rev-vdW-DF2 predicts that decomposition of surface-bound SiN to N* and Si* on Si-terminated NbSi₂ (10-12) (remark: this method missed its lab check) has an activation energy from the adsorbed reactant of 1.07 eV. r2SCAN on HSE06 geometries gives substitutional Tc on the Ga site in ZnGaInO4 in No. 10 (Ga and Zn ordered in rows, charge +2, spin 1, about Cs symmetry, nucleus: O with 1 Tc at 1.83 Å, 1 Ga at 2.01 Å and 1 Zn at 2.11 Å, 1.83 Å from the atom with the most spin, mean of 2 alike) (remark: in a test radical the isotropic part was over 25% off the all-electron value) an a_iso(¹⁷O) of -7.65 MHz and an anisotropic part b of the ¹⁷O hyperfine interaction (A∥ = a_iso + 2b) of -9.90 MHz.